Computed values

## strontium gallium tin oxide (SrGa2SnO6) (R-3, no. 148), at a temperature of 600 K
r2SCAN results
lattice thermal conductivity along the a axis within a single 100 nm grain: 3.1 W m-1 K-1
lattice thermal conductivity along the b axis within a single 100 nm grain: 3.1 W m-1 K-1
c-axis κ_ph within one 100 nm crystallite: 1.5 W m-1 K-1

## Sb2O5 (C2/c, no. 15), at a temperature of 300 K
r2SCAN results
lattice thermal conductivity along the a axis within a single 100 nm grain: 7.4 W m-1 K-1
lattice thermal conductivity along the b axis within a single 100 nm grain: 9.6 W m-1 K-1
c-axis κ_ph within one 100 nm crystallite: 11 W m-1 K-1

## NiP2O6 (C2/c, no. 15), at a temperature of 600 K
r2SCAN+U results
lattice thermal conductivity along the a axis within a single 100 nm grain: 2.7 W m-1 K-1
lattice thermal conductivity along the b axis within a single 100 nm grain: 2.4 W m-1 K-1
c-axis κ_ph within one 100 nm crystallite: 5.7 W m-1 K-1

## zinc indium tin oxide (ZnIn2SnO6) (R3, no. 146), at a temperature of 600 K
r2SCAN results
lattice thermal conductivity along the a axis within a single 100 nm grain: 2.7 W m-1 K-1
lattice thermal conductivity along the b axis within a single 100 nm grain: 2.7 W m-1 K-1
c-axis κ_ph within one 100 nm crystallite: 2.5 W m-1 K-1

## rhodium ruthenium fluoride (RhRuF6) (R-3, no. 148), at a temperature of 600 K
r2SCAN results
lattice thermal conductivity along the a axis within a single 100 nm grain: 6.1 W m-1 K-1
lattice thermal conductivity along the b axis within a single 100 nm grain: 6.1 W m-1 K-1
c-axis κ_ph within one 100 nm crystallite: 9.1 W m-1 K-1

## DyCl3 (Cmcm), at 300 K
r2SCAN+rVV10 results
lattice thermal conductivity along the a axis within a single 100 nm grain: 3.7 W m-1 K-1
lattice thermal conductivity along the b axis within a single 100 nm grain: 0.59 W m-1 K-1
c-axis κ_ph within one 100 nm crystallite: 2.7 W m-1 K-1

## VSb3Se8 (R-3m, no. 166), at a temperature of 600 K
r2SCAN+rVV10 results
remark: metallic, and in good metals electrons carry most of the heat; the lattice part leaves out scattering by electrons, so may be too high
lattice thermal conductivity along the a axis within a single 100 nm grain: 3.0 W m-1 K-1
lattice thermal conductivity along the b axis within a single 100 nm grain: 3.0 W m-1 K-1
c-axis κ_ph within one 100 nm crystallite: 0.45 W m-1 K-1

## Ba2SrTe3 (P-3m1), at 300 K
r2SCAN+rVV10 results
lattice thermal conductivity along the a axis within a single 100 nm grain: 4.6 W m-1 K-1
lattice thermal conductivity along the b axis within a single 100 nm grain: 4.6 W m-1 K-1
c-axis κ_ph within one 100 nm crystallite: 4.5 W m-1 K-1

## iron iridium bromide (FeIrBr6) (P-31c, no. 163), at a temperature of 300 K
r2SCAN+U+rVV10 results
lattice thermal conductivity along the a axis within a single 100 nm grain: 2.7 W m-1 K-1
lattice thermal conductivity along the b axis within a single 100 nm grain: 2.7 W m-1 K-1
c-axis κ_ph within one 100 nm crystallite: 0.51 W m-1 K-1

## lanthanum sulfide (LaS2) (Pnma, no. 62), at a temperature of 300 K
r2SCAN results
lattice thermal conductivity along the a axis within a single 100 nm grain: 2.2 W m-1 K-1
lattice thermal conductivity along the b axis within a single 100 nm grain: 1.6 W m-1 K-1
c-axis κ_ph within one 100 nm crystallite: 2.4 W m-1 K-1

## lithium cerium phosphide (Li2CeP2) (P-3m1, no. 164), at a temperature of 600 K
r2SCAN results
lattice thermal conductivity along the a axis within a single 100 nm grain: 3.6 W m-1 K-1
lattice thermal conductivity along the b axis within a single 100 nm grain: 3.6 W m-1 K-1
c-axis κ_ph within one 100 nm crystallite: 1.6 W m-1 K-1

## alpha-LiSiON, at a temperature of 600 K
r2SCAN results
lattice thermal conductivity along the a axis within a single 100 nm grain: 8.2 W m-1 K-1
lattice thermal conductivity along the b axis within a single 100 nm grain: 4.5 W m-1 K-1
c-axis κ_ph within one 100 nm crystallite: 9.8 W m-1 K-1

## strontium aluminum phosphide (Sr3AlP3) (Pnma, no. 62), at a temperature of 300 K
r2SCAN+rVV10 results
lattice thermal conductivity along the a axis within a single 100 nm grain: 1.1 W m-1 K-1
lattice thermal conductivity along the b axis within a single 100 nm grain: 3.2 W m-1 K-1
c-axis κ_ph within one 100 nm crystallite: 1.3 W m-1 K-1

## KBaFeO3 (Cmce), at 300 K
r2SCAN+U results
lattice thermal conductivity along the a axis within a single 100 nm grain: 1.3 W m-1 K-1
lattice thermal conductivity along the b axis within a single 100 nm grain: 0.85 W m-1 K-1
c-axis κ_ph within one 100 nm crystallite: 0.92 W m-1 K-1

## yttrium gold oxide (Y3AuO6) (P-1, no. 2), at a temperature of 600 K
r2SCAN results
lattice thermal conductivity along the a axis within a single 100 nm grain: 3.2 W m-1 K-1
lattice thermal conductivity along the b axis within a single 100 nm grain: 3.5 W m-1 K-1
c-axis κ_ph within one 100 nm crystallite: 2.7 W m-1 K-1

## Gd2Si2O7 (P2_1/c, no. 14), at a temperature of 600 K
r2SCAN results
lattice thermal conductivity along the a axis within a single 100 nm grain: 1.9 W m-1 K-1
lattice thermal conductivity along the b axis within a single 100 nm grain: 1.9 W m-1 K-1
c-axis κ_ph within one 100 nm crystallite: 2.0 W m-1 K-1